Calculated properties

[DFT (LDA)] PtTiS3Te (space group P3m1): formation energy = -0.86 eV atom⁻¹
[DFT-HSE06] PbGe7 (space group P3m1) (remark: doubtful: it includes the strain energy of another functional's geometry): formation energy = 0.13 eV atom⁻¹
[r2SCAN+rVV10] Zn6CdS7 (space group R3m) (remark: doubtful: it includes the strain energy of another functional's geometry): formation energy = -0.98 eV atom⁻¹
[rVV10] SnGa2MgO6 (space group P-3m1): formation energy = -2.02 eV atom⁻¹
[DFT-PBEsol] ZrBa2GeO6 (space group Fm-3m): formation energy = -2.91 eV atom⁻¹
[DFT-r2SCAN] Rb2InBiBrCl5 (space group P1): formation energy = -1.56 eV atom⁻¹
[MACE-MPA-0 (machine-learned potential)] Mn7S3Te4 (space group Imm2) (remark: not the ground state): formation energy = -0.28 eV atom⁻¹
[MACE-MPA-0 (machine-learned potential)] RbAlO2 (space group I-42d): formation energy = -2.67 eV atom⁻¹
[DFT-r2SCAN] Ag2GaAlO4 (space group I-4): formation energy = -1.71 eV atom⁻¹
[rVV10] Hf4C2SbTe (space group P-6m2): formation energy = -0.72 eV atom⁻¹
[PET-OMat-S (machine-learned potential)] Zn2Cd2MgTe5 (space group Imm2): formation energy = -0.54 eV atom⁻¹
[DFT-PBEsol] PbNa2Cl4 (space group Cmmm): formation energy = -1.54 eV atom⁻¹
[DFT-PBEsol] FeZrBa2O6 (space group Fm-3m) (remark: doubtful): formation energy = -2.69 eV atom⁻¹
[DFT-PBEsol] GaAlIn2N3P (space group Cm): formation energy = -0.27 eV atom⁻¹
[DFT-HSE06] Zr4CN3 (space group Amm2): formation energy = -1.15 eV atom⁻¹
[DFT-HSE06] Al2Ga3InN6 (space group Cm): formation energy = -0.71 eV atom⁻¹
[PET-OMat-S (machine-learned potential)] Ba3SrHf2S8 (space group C2): formation energy = -1.85 eV atom⁻¹
[DFT (LDA)] AuPdPtLa (space group Pmmm): formation energy = -0.73 eV atom⁻¹
[DFT-PBEsol] Zn4Cu6VTa (space group I4/mmm): formation energy = -0.04 eV atom⁻¹
[rSCAN] CuCoY2C (space group P4/mmm): formation energy = -0.36 eV atom⁻¹
[PET-OMat-S (machine-learned potential)] Al2CuAsTe2 (space group I-4m2): formation energy = -0.38 eV atom⁻¹
[r2SCAN+SOC] InSc2Y3N6 (space group C2/m) (remark: doubtful: it includes the strain energy of another functional's geometry): formation energy = -1.64 eV atom⁻¹
[DFT-PBEsol] Al2GeSe (space group I-42d): formation energy = -0.32 eV atom⁻¹
[PET-MAD-S 1.6 (machine-learned potential)] HfPdZn4 (space group P4/mmm): formation energy = -0.30 eV atom⁻¹